First-principles data

When La incorporated on the Ti sublattice in CsCl-type RuTi (1 in every 16 substituted) is calculated with PET-OMat-S (machine-learned potential), the substitution energy is 3.42 eV. When Y substituting for Ca (8-fold site) in Ca2Ir2GaSi [P4mm] (1 in 8) is calculated with SOGGA, the density of states within about 0.4 eV of the Fermi level is 0.448 states/eV per atom. We ran WC on the (001) surface of Mn4CuS8 [F-43m] (4.6 Å film) (remark: not the ground state) and found that its work function is 5.35 eV. When F incorporated on the N sublattice (6-fold site) in W2N3 [P6_3/mmc, hexagonal] (with 16.7% fluorine) is calculated with r2SCAN+D3(BJ), the mean distance from the doped site to its 6 nearest neighbours is 2.641 Å and the change in volume per atom is 6.655 %. When Ru3Ta2 [I4/mmm, tetragonal] is calculated with DFT (r2SCAN), the formation energy is -0.29 eV per atom. We ran DFT (PBEsol) on a (11-20) slab of In4NP3 [P3m1, trigonal] (film thickness 8.0 Å) and found that its ionization energy is 5.32 eV. We ran DFT (r2SCAN) on B incorporated on the Ge sublattice in Sr3GeO5 [I4/mcm, tetragonal] (1 in every 4 substituted) and found that its net spin moment of the cell is 1 μB and its largest spin moment on one atom is 0.162 μB. When SnVO4 [Cmmm, orthorhombic] is calculated with PBEsol+U, the largest spin moment on one atom is 1.048 μB. We ran hybrid DFT (HSE06) on Al incorporated on the Si sublattice in Rh6LaSi3Sb [P-6m2, hexagonal] (1 in every 9 substituted) and found that its density of states within about 0.4 eV of the Fermi level is 0.280 states/eV per atom. We ran DFT (r2SCAN) on a (100) slab of InNi2Np2 [P4/mbm, tetragonal] (film thickness 10.5 Å) (remark: not the ground state) and found that its magnetic moment is 1.53 μB per atom. When Te incorporated on the As sublattice in Ga6N2P3As [P3m1, trigonal] (1 in every 4 substituted) is calculated with BEEF-vdW (remark: doubtful: the moment doesn't fit the electron count, so bands are partly filled on this k-mesh), the net spin moment of the cell is 0.557 μB and the largest spin moment on one atom is 0.034 μB. We ran hybrid DFT (HSE06) on Pt incorporated on the Ir sublattice (14-fold site) in ZnIr5Mg2B2 [P4/mbm, tetragonal] (1 in every 20 substituted) and found that its density of states within about 0.4 eV of the Fermi level is 0.228 states/eV per atom.